Computed values

| Compound | Symmetry | Case | Theory | Result | observed |
|---|---|---|---|---|---|
| Co₃NiSi₈ | No. 166 | - | GGA-PBE | density of states within about 0.4 eV of the Fermi energy 0.278 states/eV per atom | - |
| InVP₂Br₂ | No. 187 | -1% (0001) biaxial strain | PBE+D3(BJ) | density of states within about 0.2 eV of the Fermi energy 0.572 states/eV per atom; elastic strain energy 1.930 meV atom⁻¹; avg. in-plane stress (+ = tension) -1.298 GPa | - |
| Al₆PAs₅ | No. 156 | - | PET-OMat-S (machine-learned potential) | volume per atom 23 Å³/atom | - |
| CaZn2P2 | P-3m1 | - | GGA-PBEsol | lowest zone-center optical phonon frequency (negative if imaginary) 88.89 cm-1 | - |
| NaNbO₂ | No. 164 | - | GGA-PBE | density of states within about 0.4 eV of the Fermi energy 0.477 states/eV per atom; E − E(P63/mmc ordering) 575.5 meV atom⁻¹ | - |
| LaAlO₃ | No. 74 | - | r²SCAN | formation enthalpy -3.7 eV per atom | LaAlO3 (perovskite, R-3c): formation enthalpy -1801.6 kJ/mol (298 K) |
| ordered Ba₀.₅Ca₀.₅ZrO₃ | No. 123 | - | GGA-PBEsol | effective mass of electrons 0.49 mₑ | - |
| 3R-MoSSe | - | - | optB88-vdW | VRH shear modulus G 33.56 GPa; Young's modulus E in the Hill approximation 82.99 GPa; single-crystal elastic constant C11 188.4 GPa; single-crystal elastic constant C12 49.88 GPa; single-crystal elastic constant C13 14.87 GPa | - |